Relaxed structures from a DFT study of Sc on Si's site in SiC (F-43m)

They can include metastable forms and reference structures, such as a clean host or a free molecule. Learned potentials proposed many of the starting structures, and made any amorphous part.

A periodic cell (C128ScSi127, charge +1), relaxed in r2SCAN:
256
Lattice="-8.7134 8.7134 8.7134 8.7134 -8.7134 8.7134 8.7134 8.7134 -8.7134" pbc="T T T"
C 7.535 7.533 -7.533
Si 8.697 6.515 -6.515
C 7.623 5.424 -5.424
C 11.981 5.444 -5.444
C 5.427 7.623 -5.427
C 9.803 7.621 -5.441
C 7.621 9.803 -5.442
Si 13.071 4.354 -4.354
Si 6.531 6.533 -4.353
Si 6.529 10.893 -4.351
Si 8.714 4.346 -4.346
Si 10.894 6.527 -4.348
C 7.625 3.261 -3.261
C 11.978 3.269 -3.269
C 5.444 5.444 -3.265
C 9.802 5.443 -3.265
C 3.261 7.625 -3.262
C 7.624 7.624 -3.268
C 5.445 9.801 -3.266
C 3.272 11.973 -3.273
Si 4.365 2.188 -2.188
Si 8.715 2.175 -2.175
Si 13.066 2.181 -2.181
Si 6.539 4.358 -2.18
Si 10.891 4.356 -2.176
Si 4.357 6.539 -2.18
Si 8.714 6.535 -2.178
Si 2.176 8.713 -2.176
Si 6.536 8.713 -2.178
Si 4.358 10.886 -2.177
C 3.27 1.091 -1.091
C 7.623 1.088 -1.088
C 11.981 1.089 -1.09
C 5.448 3.269 -1.09
C 9.802 3.266 -1.088
C 3.268 5.449 -1.091
C 7.625 5.447 -1.09
C 1.088 7.624 -1.088
C 5.447 7.625 -1.09
C 3.267 9.802 -1.088
C 1.09 11.98 -1.09
Sc 0.1 0 0
Si 4.364 0 0
Si 8.713 0 0
Si 13.069 0 0
Si 2.222 2.233 -0.017
Si 6.537 2.179 -0.002
Si 10.892 2.177 -0.001
Si 15.229 2.19 -0.012
Si -0.001 4.362 0.001
Si 4.374 4.376 -0.01
Si 8.714 4.356 -0.002
Si 13.061 4.364 -0.001
Si 2.179 6.538 -0.001
Si 6.54 6.54 -0.003
Si 0 8.714 0
Si 4.357 8.713 0
Si 2.179 10.889 0.001
Si 4.374 13.051 0.01
Si 2.222 15.194 0.017
C 3.27 -1.091 1.091
C 7.623 -1.088 1.088
C 11.981 -1.09 1.089
C 5.445 1.09 1.09
C 9.803 1.087 1.087
C 14.158 1.09 1.089
C 3.298 3.298 1.103
C 7.623 3.267 1.088
C 11.98 3.267 1.088
C 1.09 5.447 1.09
C 9.802 5.446 1.089
C 5.452 5.453 1.09
C -1.088 7.623 1.088
C 3.267 7.625 1.088
C 7.626 7.626 1.09
C 1.088 9.803 1.088
C 5.447 9.802 1.09
C -1.089 11.982 1.089
C 3.269 11.978 1.091
C 1.09 14.154 1.093
C 1.275 1.279 1.279
Si 4.365 -2.188 2.188
Si 8.715 -2.175 2.175
Si 13.066 -2.181 2.181
Si 2.222 -0.017 2.233
Si 6.537 -0.002 2.179
Si 10.892 -0.001 2.177
Si 15.229 -0.012 2.189
Si -0.022 2.225 2.225
Si 4.372 2.184 2.184
Si 8.712 2.173 2.173
Si 13.067 2.177 2.177
Si 2.182 4.374 2.184
Si 6.537 4.358 2.175
Si 10.89 4.353 2.173
Si 0 6.538 2.179
Si 4.358 6.54 2.177
Si 8.713 6.534 2.175
Si -2.174 8.717 2.173
Si 2.176 8.714 2.176
Si 6.536 8.714 2.178
Si 0 10.892 2.178
Si 4.357 10.888 2.18
Si 2.18 13.062 2.186
C 7.625 -3.261 3.261
C 11.978 -3.269 3.269
C 5.448 -1.09 3.269
C 9.802 -1.088 3.266
C 3.298 1.103 3.298
C 7.623 1.088 3.267
C 11.98 1.088 3.267
C -3.268 3.267 3.266
C 1.102 3.298 3.298
C 5.452 3.272 3.272
C 9.804 3.26 3.26
C -1.09 5.448 3.268
C 7.623 5.446 3.265
C 3.272 5.453 3.272
C -3.261 7.623 3.26
C 1.088 7.625 3.267
C 5.445 7.626 3.266
C -1.088 9.803 3.267
C 3.261 9.802 3.262
C -3.269 11.978 3.269
C 1.089 11.978 3.27
Si 8.714 -4.346 4.346
Si 8.705 4.339 4.339
Si 10.896 6.529 4.34
Si 4.347 8.714 4.349
Si 13.071 -4.354 4.354
Si 6.539 -2.18 4.358
Si 10.891 -2.176 4.356
Si -0.001 0.001 4.362
Si 4.374 -0.01 4.376
Si 8.714 -0.002 4.356
Si 13.061 -0.001 4.364
Si 2.182 2.184 4.374
Si 6.538 2.175 4.358
Si 10.89 2.173 4.353
Si -0.009 4.375 4.375
Si 4.357 4.359 4.359
Si -2.176 6.538 4.355
Si 2.177 6.541 4.36
Si 6.529 6.534 4.351
Si 0.001 8.715 4.357
Si 8.713 8.712 4.351
Si -2.175 10.894 4.356
Si 2.178 10.889 4.357
Si 6.531 10.894 4.353
C 7.623 -5.424 5.424
C 11.981 -5.444 5.444
C 5.444 -3.265 5.444
C 9.802 -3.265 5.443
C 3.268 -1.091 5.449
C 7.625 -1.09 5.446
C 1.09 1.09 5.447
C 9.802 1.089 5.446
C -1.09 3.268 5.448
C 7.623 3.265 5.445
C -3.261 5.441 5.441
C 5.446 5.447 5.447
C 9.816 5.415 5.415
C -5.416 7.61 5.415
C -1.09 7.626 5.446
C 3.266 7.625 5.446
C 7.621 7.624 5.442
C -3.266 9.803 5.444
C 1.089 9.802 5.447
C 5.428 9.804 5.426
C 5.452 1.09 5.453
C 3.272 3.272 5.453
C 1.09 5.454 5.453
Si 8.697 -6.515 6.515
Si 6.531 -4.353 6.533
Si 10.894 -4.348 6.527
Si 4.357 -2.18 6.539
Si 8.714 -2.178 6.535
Si 2.179 -0.001 6.538
Si 6.54 -0.003 6.54
Si 0 2.179 6.538
Si 4.358 2.177 6.54
Si 8.713 2.176 6.534
Si 10.896 4.34 6.529
Si -2.176 4.355 6.538
Si 2.177 4.36 6.541
Si 6.529 4.351 6.534
Si -4.342 6.529 6.529
Si -0.002 6.541 6.54
Si 4.354 6.536 6.536
Si 8.691 6.489 6.488
Si -2.176 8.715 6.534
Si 2.179 8.714 6.536
Si 6.516 8.725 6.524
C 9.989 7.434 7.434
C 7.536 -7.533 7.533
C 5.427 -5.427 7.623
C 9.803 -5.44 7.621
C 3.261 -3.262 7.625
C 7.624 -3.268 7.624
C 1.087 -1.088 7.624
C 5.447 -1.09 7.625
C -1.088 1.088 7.623
C 3.267 1.088 7.625
C 7.626 1.09 7.626
C -3.261 3.26 7.623
C 1.088 3.268 7.625
C 5.445 3.266 7.626
C -5.416 5.415 7.61
C -1.09 5.446 7.625
C 3.266 5.446 7.625
C 7.621 5.442 7.624
C -3.269 7.624 7.624
C 1.09 7.626 7.626
C 5.444 7.624 7.624
Si 2.175 -2.176 8.713
Si 6.536 -2.178 8.713
Si 0 0 8.713
Si 4.358 0 8.713
Si -2.174 2.173 8.717
Si 2.175 2.176 8.714
Si 6.536 2.178 8.714
Si 4.347 4.349 8.714
Si 0.001 4.357 8.715
Si 8.712 4.352 8.712
Si -2.176 6.534 8.715
Si 2.179 6.536 8.714
Si 6.516 6.524 8.725
C 7.621 -5.442 9.803
C 5.445 -3.266 9.801
C 3.267 -1.088 9.802
C 1.087 1.088 9.803
C 5.447 1.09 9.801
C -1.089 3.267 9.803
C 3.261 3.262 9.801
C -3.266 5.444 9.803
C 1.089 5.447 9.802
C 5.427 5.426 9.803
Si 6.529 -4.351 10.893
Si 4.358 -2.177 10.886
Si 2.179 0.001 10.889
Si 0 2.178 10.892
Si 4.357 2.18 10.888
Si -2.175 4.356 10.894
Si 2.178 4.357 10.889
Si 6.531 4.353 10.894
C 3.272 -3.272 11.973
C 1.09 -1.09 11.98
C -1.089 1.09 11.982
C 3.269 1.091 11.978
C -3.269 3.269 11.978
C 1.089 3.27 11.978
Si 4.357 -4.359 13.068
Si 4.374 0.01 13.05
Si 2.18 2.186 13.061
C 1.09 1.093 14.154
Si 2.222 0.017 15.194

A periodic cell (C128ScSi127, charge +1), relaxed in HSE06:
256
Lattice="-8.6976 8.6976 8.6976 8.6976 -8.6976 8.6976 8.6976 8.6976 -8.6976" pbc="T T T"
C 7.534 7.528 -7.528
Si 8.679 6.501 -6.501
C 7.608 5.414 -5.414
C 11.959 5.434 -5.434
C 5.419 7.609 -5.418
C 9.784 7.605 -5.429
C 7.606 9.784 -5.433
Si 8.697 4.338 -4.338
Si 13.048 4.345 -4.346
Si 6.519 6.521 -4.346
Si 10.874 6.514 -4.338
Si 6.515 10.873 -4.343
C 7.61 3.255 -3.255
C 11.956 3.262 -3.262
C 5.434 5.435 -3.259
C 9.784 5.433 -3.258
C 3.255 7.612 -3.257
C 7.61 7.61 -3.262
C 5.434 9.783 -3.26
C 3.265 11.952 -3.266
Si 4.359 2.186 -2.186
Si 8.699 2.171 -2.171
Si 13.043 2.176 -2.176
Si 10.872 4.347 -2.171
Si 6.526 4.35 -2.176
Si 4.349 6.527 -2.176
Si 8.698 6.523 -2.174
Si 2.171 8.697 -2.172
Si 6.523 8.697 -2.174
Si 4.35 10.867 -2.173
C 3.262 1.089 -1.089
C 7.609 1.086 -1.086
C 11.96 1.087 -1.087
C 5.437 3.263 -1.088
C 9.784 3.26 -1.086
C 3.262 5.439 -1.089
C 7.611 5.437 -1.087
C 1.085 7.61 -1.086
C 5.436 7.611 -1.088
C 3.261 9.784 -1.087
C 1.088 11.958 -1.088
Sc 0.121 -0.003 0.002
Si 4.357 0 0
Si 8.698 0 0
Si 13.046 0 0
Si 2.225 2.241 -0.027
Si 6.526 2.175 -0.002
Si 10.873 2.173 -0.001
Si 15.203 2.183 -0.013
Si 8.698 4.348 -0.001
Si -0.002 4.356 0.001
Si 4.366 4.37 -0.009
Si 13.038 4.355 -0.001
Si 2.174 6.527 -0.001
Si 6.528 6.529 -0.002
Si 0 8.698 0
Si 4.349 8.698 0
Si 2.174 10.869 0.001
Si 4.367 13.025 0.009
Si 2.226 15.155 0.026
C 3.262 -1.089 1.089
C 7.609 -1.085 1.085
C 11.959 -1.088 1.087
C 5.434 1.088 1.087
C 9.785 1.085 1.085
C 14.133 1.087 1.087
C 3.289 3.291 1.101
C 7.609 3.261 1.086
C 11.958 3.261 1.086
C 1.088 5.437 1.088
C 5.442 5.444 1.088
C 9.784 5.436 1.087
C -1.086 7.61 1.086
C 3.261 7.611 1.086
C 7.612 7.612 1.088
C 1.085 9.785 1.086
C 5.437 9.784 1.088
C -1.087 11.96 1.088
C 3.262 11.956 1.089
C 1.086 14.127 1.092
C 1.284 1.291 1.29
Si 4.359 -2.186 2.186
Si 8.699 -2.171 2.171
Si 13.043 -2.177 2.177
Si 2.225 -0.026 2.24
Si 6.526 -0.001 2.175
Si 10.872 -0.001 2.173
Si 15.202 -0.013 2.184
Si -0.033 2.231 2.23
Si 4.365 2.181 2.18
Si 8.697 2.169 2.169
Si 13.044 2.173 2.172
Si 10.871 4.345 2.168
Si 2.178 4.368 2.182
Si 6.525 4.351 2.172
Si 0 6.527 2.175
Si 4.35 6.529 2.173
Si 8.697 6.522 2.171
Si -2.17 8.7 2.169
Si 2.171 8.698 2.172
Si 6.523 8.698 2.174
Si 0 10.871 2.174
Si 4.349 10.868 2.176
Si 2.176 13.036 2.184
C 7.61 -3.255 3.255
C 11.956 -3.263 3.262
C 5.437 -1.087 3.263
C 9.784 -1.086 3.26
C 3.289 1.101 3.291
C 7.609 1.086 3.261
C 11.958 1.086 3.261
C 1.1 3.291 3.29
C 5.441 3.266 3.266
C 9.786 3.254 3.254
C -1.088 5.438 3.261
C 3.265 5.443 3.266
C 7.609 5.436 3.26
C 1.086 7.611 3.262
C 5.434 7.612 3.26
C -1.087 9.785 3.261
C 3.256 9.784 3.257
C -3.264 11.956 3.263
C 1.086 11.956 3.265
Si 8.697 -4.338 4.338
Si 13.047 -4.346 4.346
Si 10.871 -2.171 4.347
Si 8.698 -0.001 4.348
Si 10.871 2.169 4.345
Si 8.689 4.33 4.33
Si 13.047 4.346 4.346
Si -2.172 6.526 4.347
Si 6.515 6.522 4.342
Si 10.876 6.516 4.33
Si 0 8.699 4.349
Si 4.34 8.699 4.343
Si 8.696 8.696 4.342
Si -2.171 10.874 4.347
Si 6.519 10.874 4.346
Si 6.526 -2.176 4.35
Si -0.002 0.001 4.355
Si 4.366 -0.009 4.37
Si 13.037 -0.001 4.355
Si 2.178 2.182 4.368
Si 6.525 2.172 4.35
Si -0.008 4.368 4.368
Si 4.349 4.352 4.352
Si 2.174 6.529 4.353
Si 2.174 10.869 4.35
C 7.609 -5.415 5.415
C 11.959 -5.434 5.434
C 5.434 -3.259 5.435
C 9.783 -3.258 5.433
C 3.262 -1.089 5.439
C 7.61 -1.087 5.436
C 1.088 1.088 5.437
C 5.442 1.088 5.443
C 9.784 1.087 5.436
C -1.088 3.262 5.437
C 3.265 3.266 5.443
C 7.609 3.26 5.436
C -3.256 5.432 5.432
C 1.088 5.444 5.443
C 5.435 5.437 5.437
C 9.797 5.407 5.407
C -5.408 7.596 5.406
C -1.089 7.611 5.437
C 3.261 7.612 5.437
C 7.606 7.611 5.432
C -3.261 9.785 5.434
C 1.087 9.784 5.437
C 5.42 9.785 5.419
Si 8.679 -6.502 6.502
Si 6.519 -4.346 6.521
Si 10.874 -4.338 6.514
Si 4.349 -2.176 6.527
Si 8.697 -2.174 6.523
Si 2.174 -0.001 6.527
Si 6.528 -0.002 6.528
Si -0.001 2.175 6.526
Si 4.349 2.173 6.528
Si 8.697 2.171 6.522
Si -2.172 4.347 6.526
Si 6.515 4.343 6.522
Si 10.876 4.33 6.516
Si 2.173 4.353 6.529
Si -4.333 6.517 6.517
Si -0.001 6.529 6.529
Si 4.346 6.525 6.525
Si 8.664 6.467 6.467
Si -2.172 8.699 6.522
Si 2.175 8.699 6.525
Si 6.505 8.71 6.515
C 9.983 7.407 7.406
C 7.537 -7.531 7.53
C 5.42 -5.419 7.61
C 9.784 -5.429 7.605
C 3.256 -3.257 7.611
C 7.61 -3.262 7.61
C 1.085 -1.086 7.61
C 5.436 -1.088 7.611
C -1.086 1.086 7.61
C 3.261 1.086 7.611
C 7.612 1.088 7.612
C -3.256 3.254 7.609
C 1.086 3.262 7.611
C 5.434 3.26 7.612
C -5.408 5.407 7.596
C -1.089 5.437 7.611
C 3.26 5.437 7.611
C 7.606 5.432 7.611
C -3.264 7.61 7.61
C 1.087 7.612 7.612
C 5.435 7.61 7.61
Si 2.171 -2.172 8.697
Si 6.523 -2.174 8.697
Si 0 0 8.697
Si 4.349 0 8.697
Si -2.17 2.169 8.7
Si 2.171 2.172 8.698
Si 6.523 2.174 8.698
Si 0 4.349 8.699
Si 4.34 4.342 8.699
Si 8.696 4.342 8.696
Si -2.172 6.523 8.699
Si 2.175 6.525 8.698
Si 6.504 6.513 8.71
C 7.606 -5.432 9.784
C 5.434 -3.26 9.783
C 3.261 -1.086 9.784
C 1.085 1.086 9.785
C 5.436 1.088 9.784
C -1.087 3.261 9.785
C 3.255 3.257 9.784
C -3.261 5.435 9.785
C 1.086 5.438 9.783
C 5.419 5.418 9.786
Si 6.515 -4.343 10.873
Si 4.35 -2.173 10.866
Si 2.174 0.001 10.868
Si 0 2.174 10.871
Si 4.349 2.176 10.868
Si -2.171 4.347 10.874
Si 6.519 4.345 10.874
Si 2.173 4.35 10.869
C 5.435 -5.437 11.958
C 3.265 -3.266 11.952
C 1.088 -1.088 11.958
C 5.442 -1.088 11.951
C -1.087 1.088 11.96
C 3.262 1.089 11.956
C -3.263 3.263 11.957
C 1.086 3.265 11.955
Si 4.367 0.009 13.025
Si 2.176 2.184 13.036
C 1.086 1.093 14.127
Si 2.225 0.026 15.154

A periodic cell (C128ScSi127, charge +1, net moment 2 μB), relaxed in HSE06:
256
Lattice="-8.6976 8.6976 8.6976 8.6976 -8.6976 8.6976 8.6976 8.6976 -8.6976" pbc="T T T"
C 7.529 7.526 -7.526
Si 8.678 6.501 -6.501
C 7.607 5.414 -5.414
C 11.958 5.434 -5.433
C 5.417 7.609 -5.417
C 9.783 7.605 -5.429
C 7.605 9.784 -5.432
Si 8.696 4.338 -4.337
Si 13.046 4.346 -4.345
Si 6.517 6.521 -4.345
Si 10.873 6.514 -4.338
Si 6.514 10.873 -4.342
C 7.609 3.255 -3.254
C 11.954 3.263 -3.262
C 5.433 5.435 -3.258
C 9.782 5.433 -3.258
C 7.609 7.61 -3.262
C 5.433 9.783 -3.259
C 3.264 11.952 -3.266
Si 4.358 2.186 -2.185
Si 8.697 2.171 -2.171
Si 13.041 2.177 -2.176
Si 10.87 4.348 -2.171
Si 6.525 4.35 -2.176
Si 4.347 6.527 -2.176
Si 8.696 6.523 -2.173
Si 6.522 8.697 -2.174
Si 4.348 10.867 -2.173
C 3.262 1.089 -1.089
C 7.608 1.085 -1.085
C 11.958 1.088 -1.087
C 5.436 3.263 -1.087
C 9.783 3.26 -1.085
C 3.261 5.439 -1.088
C 7.609 5.437 -1.087
C 11.952 5.441 -1.086
C 1.084 7.61 -1.085
C 5.435 7.611 -1.087
C 9.782 7.612 -1.087
C 3.26 9.784 -1.086
C 7.61 9.783 -1.087
C 1.087 11.958 -1.087
C 5.441 11.952 -1.088
C 3.288 14.104 -1.1
Sc 0.11 0 0.001
Si 4.356 0 0
Si 8.697 0 0
Si 13.044 0 0.001
Si 2.225 2.239 -0.026
Si 6.525 2.175 -0.001
Si 10.871 2.173 0
Si 15.199 2.185 -0.012
Si 8.697 4.349 -0.001
Si -0.003 4.355 0.002
Si 4.365 4.37 -0.008
Si 13.036 4.356 0
Si 2.173 6.527 0
Si 6.526 6.529 -0.002
Si 10.868 6.525 0
Si -0.001 8.698 0.001
Si 4.348 8.698 0
Si 2.173 10.869 0.001
Si 6.526 10.867 0.003
Si 4.365 13.025 0.009
Si 2.225 15.156 0.027
C 3.262 -1.089 1.09
C 7.608 -1.086 1.086
C 11.958 -1.088 1.088
C 5.433 1.088 1.088
C 9.783 1.086 1.086
C 14.131 1.087 1.088
C 3.288 3.291 1.101
C 7.608 3.261 1.087
C 11.956 3.261 1.087
C 1.087 5.437 1.088
C 5.441 5.444 1.089
C 9.782 5.436 1.087
C -1.087 7.61 1.086
C 3.26 7.611 1.087
C 7.61 7.612 1.088
C 1.084 9.785 1.086
C 5.435 9.784 1.088
C -1.089 11.96 1.088
C 3.261 11.956 1.089
C 1.085 14.127 1.093
C 1.283 1.286 1.287
Si 4.358 -2.186 2.186
Si 8.697 -2.171 2.172
Si 13.041 -2.177 2.177
Si 2.225 -0.027 2.24
Si 6.525 -0.001 2.176
Si 10.871 -0.001 2.174
Si 15.199 -0.012 2.186
Si -0.034 2.228 2.229
Si 4.363 2.181 2.181
Si 8.695 2.169 2.17
Si 13.042 2.173 2.173
Si 10.87 4.345 2.169
Si 2.177 4.367 2.181
Si 6.524 4.351 2.172
Si -0.002 6.526 2.175
Si 4.348 6.528 2.174
Si 8.696 6.523 2.172
Si -2.171 8.7 2.17
Si 2.17 8.698 2.173
Si 6.522 8.698 2.175
Si -0.001 10.871 2.175
Si 4.347 10.868 2.177
Si 2.175 13.036 2.184
C 7.609 -3.255 3.255
C 11.954 -3.263 3.263
C 5.436 -1.087 3.264
C 9.783 -1.086 3.261
C 3.288 1.101 3.291
C 7.608 1.086 3.262
C 11.956 1.086 3.262
C 1.099 3.289 3.29
C 5.44 3.266 3.266
C 9.784 3.255 3.255
C 14.132 3.261 3.261
C -1.089 5.437 3.262
C 3.264 5.443 3.267
C 7.608 5.436 3.261
C 11.962 5.432 3.255
C 1.085 7.611 3.262
C 5.433 7.612 3.26
C -1.088 9.785 3.261
C 3.254 9.784 3.257
C -3.265 11.956 3.263
C 1.085 11.956 3.265
C 5.433 11.961 3.259
Si 8.696 -4.338 4.338
Si 13.046 -4.346 4.346
Si 10.87 -2.172 4.348
Si 8.697 -0.001 4.349
Si 10.87 2.169 4.346
Si 8.688 4.331 4.331
Si 13.046 4.346 4.347
Si -2.173 6.526 4.347
Si 6.514 6.522 4.343
Si 10.875 6.517 4.331
Si -0.001 8.699 4.35
Si 4.338 8.699 4.342
Si 8.695 8.696 4.343
Si -2.172 10.874 4.348
Si 6.517 10.874 4.346
Si 6.525 -2.176 4.351
Si -0.003 0.001 4.356
Si 4.365 -0.009 4.37
Si 13.036 -0.001 4.356
Si 2.177 2.181 4.368
Si 6.524 2.172 4.351
Si -0.01 4.367 4.367
Si 4.348 4.352 4.352
Si 2.172 6.529 4.353
Si 2.172 10.869 4.351
C 7.607 -5.414 5.415
C 11.958 -5.434 5.434
C 5.433 -3.259 5.435
C 9.782 -3.258 5.433
C 3.261 -1.089 5.439
C 7.609 -1.087 5.437
C 11.951 -1.086 5.442
C 1.087 1.088 5.438
C 5.441 1.088 5.444
C 9.782 1.087 5.436
C -1.089 3.261 5.438
C 3.264 3.266 5.443
C 7.608 3.26 5.437
C -3.258 5.432 5.432
C 1.086 5.443 5.444
C 5.434 5.437 5.438
C 9.796 5.408 5.409
C -1.09 7.611 5.437
C 3.259 7.611 5.437
C 7.605 7.611 5.433
C -3.261 9.785 5.435
C 1.085 9.784 5.438
C 5.417 9.786 5.419
Si 8.678 -6.501 6.502
Si 6.517 -4.346 6.521
Si 10.873 -4.338 6.514
Si 4.347 -2.176 6.528
Si 8.696 -2.174 6.524
Si 2.173 -0.001 6.527
Si 6.526 -0.002 6.529
Si 10.868 0 6.526
Si -0.002 2.175 6.527
Si 4.348 2.173 6.529
Si 8.696 2.171 6.523
Si -2.173 4.347 6.526
Si 6.514 4.343 6.523
Si 10.875 4.33 6.517
Si 2.172 4.352 6.529
Si -4.334 6.517 6.517
Si -0.002 6.528 6.529
Si 4.345 6.525 6.525
Si 8.664 6.469 6.47
Si -2.173 8.699 6.523
Si 2.173 8.698 6.525
Si 6.502 8.71 6.513
C 9.981 7.411 7.412
C 7.529 -7.526 7.527
C 5.417 -5.418 7.61
C 9.783 -5.43 7.606
C 7.609 -3.262 7.61
C 5.435 -1.088 7.612
C 3.26 1.086 7.611
C 7.61 1.088 7.613
C 1.085 3.262 7.611
C 5.433 3.26 7.613
C -1.09 5.436 7.612
C 3.259 5.436 7.612
C 7.605 5.433 7.612
C -3.265 7.61 7.61
C 1.086 7.612 7.613
C 5.433 7.61 7.611
Si 6.522 -2.174 8.698
Si -0.001 0 8.698
Si 4.348 0 8.698
Si 2.17 2.172 8.698
Si 6.522 2.174 8.698
Si -0.001 4.349 8.699
Si 4.338 4.342 8.699
Si 8.695 4.342 8.697
Si -2.173 6.522 8.699
Si 2.173 6.524 8.699
Si 6.501 6.513 8.71
C 7.605 -5.433 9.785
C 5.433 -3.26 9.783
C 3.259 -1.086 9.785
C 1.084 1.086 9.786
C 5.435 1.088 9.784
C -1.088 3.261 9.785
C 3.254 3.257 9.784
C -3.261 5.434 9.786
C 1.085 5.437 9.784
C 5.417 5.418 9.786
Si 6.514 -4.343 10.874
Si 4.348 -2.173 10.867
Si 2.173 0.001 10.869
Si -0.001 2.174 10.872
Si 4.347 2.176 10.869
Si -2.172 4.347 10.874
Si 6.517 4.345 10.875
Si 2.172 4.35 10.87
C 1.087 -1.088 11.959
C 5.441 -1.088 11.952
C -1.089 1.088 11.961
C 3.261 1.089 11.957
C 1.085 3.265 11.956
Si 4.365 0.009 13.026
Si 2.175 2.184 13.036
C 3.288 -1.101 14.105
C 1.085 1.093 14.128
Si 2.225 0.027 15.156
